Relaxed structures from a DFT study of these cases:
- S in place of one Ti atom 0.2 Å below the Si/Ti-terminated Ti5Si3(0001) surface
- S in place of one Ti atom 1.1 Å below the Si/Ti-terminated Ti5Si3(0001) surface
- S in place of one Ti atom 3.8 Å below the Si/Ti-terminated Ti5Si3(0001) surface
- S in place of one Ti atom 5.1 Å below the Si/Ti-terminated Ti5Si3(0001) surface

They can include metastable forms, forms that only their symmetry keeps from distorting, and reference structures, such as a clean host or a free molecule. Many lattices were held, and may come from another functional. Learned potentials proposed many of the starting structures, and made any amorphous part.

A slab (1 S, 18 Si and 27 Ti atoms), relaxed in rev-vdW-DF2 with the first 16 atoms held:
46
Lattice="7.4436 0 0 -3.7218 6.4463 0 0 0 26.3" pbc="T T F"
Si 2.915 0 5.5
Ti 5.585 0 5.5
Ti 0.929 1.609 5.5
Si -1.458 2.524 5.5
Si 2.264 3.922 5.5
Ti -2.793 4.837 5.5
Ti 3.722 2.149 6.776
Ti 0 4.298 6.776
Ti 1.858 0 8.052
Si 4.529 0 8.052
Ti -0.929 1.609 8.052
Si 1.458 2.524 8.052
Si -2.264 3.922 8.052
Ti 2.793 4.837 8.052
Ti 3.722 2.149 9.328
Ti 0 4.298 9.328
Si 2.915 0 10.578
Ti 5.595 0 10.635
Ti 0.92 1.6 10.596
Si -1.462 2.532 10.613
Si 2.259 3.915 10.613
Ti 4.642 4.846 10.596
Ti 3.719 2.131 11.874
Ti -0.003 4.315 11.874
Ti 1.836 0 13.096
Si 1.447 2.527 13.125
Si 5.169 3.92 13.126
Si 4.497 0 13.239
Ti 6.504 1.592 13.181
Ti 2.782 4.854 13.181
Ti 3.701 2.194 14.442
Ti -0.021 4.252 14.442
Si 2.949 0 15.576
Ti 0.881 1.618 15.615
Ti 4.602 4.828 15.615
Ti 5.564 0 15.753
Si 5.909 2.595 15.826
Si 2.187 3.85 15.826
S 0.163 0 17.188
Ti 3.682 1.983 17.16
Ti -0.04 4.463 17.16
Si 1.433 2.618 18.08
Si 5.155 3.827 18.08
Ti 6.442 1.688 18.235
Ti 2.72 4.758 18.235
Si 4.588 0 18.454

A slab (1 S, 18 Si and 27 Ti atoms), relaxed in rev-vdW-DF2 with the first 16 atoms held:
46
Lattice="7.4436 0 0 -3.7218 6.4463 0 0 0 26.3" pbc="T T F"
Si 2.915 0 5.5
Ti 5.585 0 5.5
Ti 0.929 1.609 5.5
Si -1.458 2.524 5.5
Si 2.264 3.922 5.5
Ti -2.793 4.837 5.5
Ti 3.722 2.149 6.776
Ti 0 4.298 6.776
Ti 1.858 0 8.052
Si 4.529 0 8.052
Ti -0.929 1.609 8.052
Si 1.458 2.524 8.052
Si -2.264 3.922 8.052
Ti 2.793 4.837 8.052
Ti 3.722 2.149 9.328
Ti 0 4.298 9.328
Ti 0.924 1.589 10.568
Si -1.453 2.534 10.575
Si 2.25 3.911 10.628
Ti 4.642 4.846 10.619
Si -0.797 6.438 10.611
Ti 1.878 6.444 10.593
Ti 3.75 2.149 11.867
Ti -0.026 4.289 11.907
Ti 6.525 1.556 13.057
Si 1.447 2.517 13.081
Ti -1.885 6.429 13.146
Ti 2.829 4.842 13.164
Si 0.79 6.411 13.174
Si -2.222 3.896 13.27
Ti 3.651 2.147 14.378
Ti 0.102 4.248 14.589
Si 5.963 2.422 15.442
Ti 0.92 1.476 15.599
Si 3.016 0.027 15.671
Ti 1.946 6.404 15.662
Si 2.346 3.879 15.772
Ti -2.576 4.662 16.04
Ti 3.766 2.145 17.092
Ti -0.978 2.076 17.903
S -0.776 4.525 17.899
Si 1.5 2.68 18.016
Ti 2.792 5.052 18.014
Ti 1.67 0.122 18.064
Si 4.599 0.147 18.184
Si 4.761 3.888 18.79

A slab (1 S, 18 Si and 27 Ti atoms), relaxed in rev-vdW-DF2 with the first 16 atoms held:
46
Lattice="7.4436 0 0 -3.7218 6.4463 0 0 0 26.3" pbc="T T F"
Si 2.915 0 5.5
Ti 5.585 0 5.5
Ti 0.929 1.609 5.5
Si -1.458 2.524 5.5
Si 2.264 3.922 5.5
Ti -2.793 4.837 5.5
Ti 3.722 2.149 6.776
Ti 0 4.298 6.776
Ti 1.858 0 8.052
Si 4.529 0 8.052
Ti -0.929 1.609 8.052
Si 1.458 2.524 8.052
Si -2.264 3.922 8.052
Ti 2.793 4.837 8.052
Ti 3.722 2.149 9.328
Ti 0 4.298 9.328
Ti 5.601 0.002 10.603
Ti 0.924 1.595 10.604
Si -1.454 2.534 10.601
Si 2.255 3.919 10.601
Ti 4.642 4.849 10.604
Si -0.799 6.439 10.603
Ti 3.723 2.149 11.857
Ti 0.001 4.296 11.894
Ti 1.829 0.009 13.138
Ti 6.523 1.577 13.135
Ti 2.818 4.858 13.135
Si 1.446 2.567 13.166
Si -2.219 3.912 13.168
Si 0.778 6.413 13.164
Ti 3.724 2.146 14.365
Ti 0.002 4.297 14.653
Si 2.924 0.073 15.594
Si 5.921 2.493 15.59
Si 2.328 3.878 15.589
Ti 1.837 6.421 15.647
Ti 0.925 1.647 15.651
Ti -2.755 4.822 15.655
Ti 3.728 2.148 17.105
Ti -0.932 2.774 18.056
Ti 1.798 4.245 18.056
Ti -0.836 5.866 18.06
Si 5.328 0.443 18.163
Si 1.457 1.613 18.165
Si 4.41 4.378 18.169
S 0.013 4.287 19.651

A slab (1 S, 18 Si and 27 Ti atoms), relaxed in rev-vdW-DF2 with the first 16 atoms held:
46
Lattice="7.4436 0 0 -3.7218 6.4463 0 0 0 26.3" pbc="T T F"
Si 2.915 0 5.5
Ti 5.585 0 5.5
Ti 0.929 1.609 5.5
Si -1.458 2.524 5.5
Si 2.264 3.922 5.5
Ti -2.793 4.837 5.5
Ti 3.722 2.149 6.776
Ti 0 4.298 6.776
Ti 1.858 0 8.052
Si 4.529 0 8.052
Ti -0.929 1.609 8.052
Si 1.458 2.524 8.052
Si -2.264 3.922 8.052
Ti 2.793 4.837 8.052
Ti 3.722 2.149 9.328
Ti 0 4.298 9.328
Ti 5.609 0.002 10.576
Ti 0.929 1.57 10.567
Si -1.439 2.546 10.596
Si 2.222 3.916 10.615
Ti 4.626 4.842 10.608
Si -0.783 6.407 10.623
Ti 3.718 2.187 11.817
Ti -0.005 4.263 12.063
Si 4.519 0.1 12.993
Ti 6.544 1.523 13.077
Si 1.48 2.398 13.066
Ti -1.888 6.389 13.135
Si 5.18 3.861 13.205
Ti 2.782 4.79 13.165
Ti 3.69 2.102 14.378
S 0.588 4.606 14.424
Si 5.925 2.546 15.547
Ti 0.868 1.547 15.607
Ti 1.856 6.436 15.587
Si 2.878 0.063 15.67
Si 2.372 3.764 15.74
Ti 4.59 4.915 15.679
Ti -0.017 4.261 16.844
Ti 3.794 2.095 17.135
Ti 6.541 1.539 17.908
Ti 2.83 4.788 18
Ti -1.821 6.439 18.028
Si 1.442 2.52 18.127
Si -2.214 3.931 18.207
Si 0.846 6.349 18.155

A slab (1 S, 18 Si and 27 Ti atoms), relaxed in rev-vdW-DF2 with the first 16 atoms held:
46
Lattice="7.4436 0 0 -3.7218 6.4463 0 0 0 26.3" pbc="T T F"
Si 2.915 0 5.5
Ti 5.585 0 5.5
Ti 0.929 1.609 5.5
Si -1.458 2.524 5.5
Si 2.264 3.922 5.5
Ti -2.793 4.837 5.5
Ti 3.722 2.149 6.776
Ti 0 4.298 6.776
Ti 1.858 0 8.052
Si 4.529 0 8.052
Ti -0.929 1.609 8.052
Si 1.458 2.524 8.052
Si -2.264 3.922 8.052
Ti 2.793 4.837 8.052
Ti 3.722 2.149 9.328
Ti 0 4.298 9.328
Si 2.931 0 10.61
Ti 5.588 0 10.612
Ti 0.916 1.586 10.576
Si -1.463 2.532 10.6
Si 2.259 3.914 10.6
Ti -2.806 4.86 10.576
Ti 3.743 2.159 11.901
Ti 0.021 4.288 11.901
Si 4.505 0 13.148
Ti -0.926 1.635 13.115
Ti 2.796 4.811 13.115
Si 1.526 2.516 13.197
Si -2.196 3.931 13.2
S 0.218 0 14.358
Ti 3.792 2.13 14.502
Ti 0.072 4.316 14.502
Ti 5.672 0 15.74
Si -1.407 2.558 15.774
Si 2.315 3.889 15.776
Si 3.091 0 15.932
Ti 1.025 1.615 15.868
Ti -2.697 4.832 15.87
Ti 3.809 2.206 17.256
Ti 0.084 4.241 17.256
Ti -0.843 1.607 18.168
Ti 2.878 4.839 18.169
Ti 1.992 0 18.275
Si 4.633 0 18.274
Si 1.534 2.489 18.423
Si -2.188 3.958 18.426

A slab (1 S, 18 Si and 27 Ti atoms), relaxed in rev-vdW-DF2 with the first 16 atoms held:
46
Lattice="7.4436 0 0 -3.7218 6.4463 0 0 0 26.3" pbc="T T F"
Si 2.915 0 5.5
Ti 5.585 0 5.5
Ti 0.929 1.609 5.5
Si -1.458 2.524 5.5
Si 2.264 3.922 5.5
Ti -2.793 4.837 5.5
Ti 3.722 2.149 6.776
Ti 0 4.298 6.776
Ti 1.858 0 8.052
Si 4.529 0 8.052
Ti -0.929 1.609 8.052
Si 1.458 2.524 8.052
Si -2.264 3.922 8.052
Ti 2.793 4.837 8.052
Ti 3.722 2.149 9.328
Ti 0 4.298 9.328
Si 2.969 0 10.58
Ti 5.573 0 10.623
Ti 0.936 1.624 10.556
Si 5.961 2.546 10.611
Si 2.239 3.9 10.611
Ti 4.658 4.822 10.556
Ti 3.721 2.171 11.917
Ti -0.001 4.274 11.917
S 0.115 0 12.044
Si 4.422 0 13.198
Ti 6.44 1.633 13.303
Si 1.447 2.518 13.258
Si 5.168 3.928 13.261
Ti 2.718 4.812 13.304
Ti 3.659 2.117 14.523
Ti -0.061 4.328 14.523
Ti 0.84 1.569 15.839
Si 5.902 2.553 15.791
Si 2.18 3.892 15.793
Ti 4.562 4.876 15.842
Ti 1.817 6.446 15.752
Si 2.904 0 15.886
Ti 3.664 2.196 17.265
Ti -0.061 4.25 17.265
Ti 6.443 1.612 18.179
Ti 2.72 4.831 18.181
Ti -1.879 6.446 18.253
Si 0.765 6.445 18.315
Si 1.378 2.479 18.414
Si 5.1 3.966 18.419
